Within ωB97M-V/C-PCM//B3LYP-D4 with no outer waters, the aqueous-phase ligand substitution [Ba(H2O)9]²⁺ + C6H4O2²⁻ → [Ba(C6H4O2)(H2O)6] + 3 H2O (ligand, in any protonation state: catecholate) (remark: the same calculation in ωB97M-V/SMD missed its lab check) is found to have a log K for binding at 25 °C of 18.2. the second transition state in the aqueous cleavage of the Si-C bond of Si(OH)2-CH2 in the ring Si(OH)2CH2(SiH2CH2) (a cluster model of SiC or SiCO) by HF (3 further explicit waters, etchant at 1 mol/L, associative path; at this point: Si-C breaks and 2 H transfers) was studied in B3LYP-D4/C-PCM, where its Si–C(leaving group) distance equals 2.585 Å and its modulus of the imaginary frequency ωi equals 206 cm⁻¹. Within ωB97M-V/SMD//B3LYP-D4 with 12 explicit outer waters plus a DLPNO-CCSD(T) correction found without them, the addition of one C2H4NO2⁻ ligand to [Sn(C2H4NO2)(H2O)2]⁺ in water to form neutral [Sn(C2H4NO2)2] with loss of 2 H2O (ligand, in any protonation state: glycinate) (remark: the same calculation in ωB97M-V/SMD missed its lab check; the method's mean absolute error on like measurements is 2.3 log units) is found to have a log K for binding at 25 °C of 6.2. A Cl atom (bonded to Ti of the surface) of the adsorbed product of the step SiCl3* → SiCl2* + Cl* (earlier: Si2Cl6 dissociates at its bond to SiCl3; SiCl3 = trichlorosilyl) on pristine TiN(100) (surface coverage 0.86 nm⁻²) was studied in r2SCAN+rVV10 (remark: the program warned about the relaxation's electronic state; the product may have lower forms), where its Cl–Ti bond length to the surface equals 2.31 Å and its Δz above the uppermost heavy atom of the adsorbate-free surface equals 2.4 Å. A substitutional indium dopant adjacent to a nickel interstitial (In_Si–Ni_i) in Si (elemental silicon) (charge 0, spin 1/2, about Cs symmetry, nucleus: Si with 4 Si at 2.33 to 2.45 Å and 1 Ni at 2.37 Å, 2.37 Å from the atom with the most spin, mean of 2 alike) was studied in r2SCAN on HSE06 geometries, where its site spin magnetisation (Voronoi-cell integration) equals 0.003 electrons. Within HSE06 at r2SCAN's lattice, Ga on Al's site next to N on O's site in alpha-Al2O3 (R-3c) (charge +4, C1 symmetry, local vibrational mode: the highest of 2) (remark: its lab check passed, but had no case like this) is found to have a harm. freq. of 1139 cm⁻¹. Within r2SCAN + T-matrix and Boltzmann transport, a chromium interstitial (Cr_i) in GaAs (gallium monoarsenide) (charge state +1, 5 unpaired electrons, free-carrier scattering neglected, defect concentration 1 × 10²⁰ cm⁻³) (remark: this method missed its lab check on dopants that give free carriers; the defect's scattering is probably a little low; leaves out scattering by the defect's spin or reorientation) is found to have a κ_lat at 300 K with defect-induced IFC changes alone (defect mass set to zero) of 29.9 W m-1 K-1. Within r2SCAN on r2SCAN+rVV10 geometries, a surface In atom (bonded to 4 O, and to Cl of the adsorbate; 1.6 Å below the adsorbate-free surface's top heavy atom) beside reacted HfCl4 (split into Cl3Hf (on In and O) and Cl (on In)) on surface-hydroxylated bixbyite-structured In2O3(111) bearing 3.4 bridge-bonded OH per nm² (surface coverage 0.56 nm⁻²) (remark: other products may be lower) is found to have a ground-state Bader charge of In of 1.89 e and a Bader charge of In with the core hole (hole charge included) of 2.30 e.